Calculated properties

With CCSD(T)//ωB97X-D3(BJ), we obtain for gaseous Ti(NMe2)2 (name: bis(dimethylamido)titanium) (remark: not checked against measurements) a vertical ionization energy of 5.82 eV, an adiabatic ionisation potential (AIP) of 5.75 eV and a vertical electron affinity (VEA) of 0.34 eV.

With B2GP-PLYP-D3(BJ)//ωB97X-D3(BJ), we obtain for gaseous WCl5(NHtBu) (name: (tert-butylamido)pentachlorotungsten) (remark: not checked against measurements) a vertical ionization energy of 9.75 eV, a vertical electron affinity (VEA) of 3.24 eV, an adiabatic electron affinity (EA_a) of 3.50 eV and a negative-ion vertical detachment energy of 3.62 eV.

With r2SCAN-D4//ωB97X-D3(BJ), we obtain for gaseous Pd(acac)2 (name: bis(acetylacetonato)palladium) (remark: not checked against measurements; this method's vertical and adiabatic electronic energies are in an impossible order, so at least one is poor) a vertical ionization energy of 7.33 eV and an adiabatic ionisation potential (AIP) of 7.40 eV.

With B2GP-PLYP-D3(BJ)//ωB97X-D3(BJ), we obtain for gaseous VEt4 (name: tetraethylvanadium) (remark: not checked against measurements) a vertical ionization energy of 6.39 eV, a first adiabatic ionization energy (cation relaxes to a rearranged structure) of 5.75 eV, a vertical electron affinity (VEA) of 0.72 eV and an adiabatic electron affinity (EA_a) of 1.24 eV.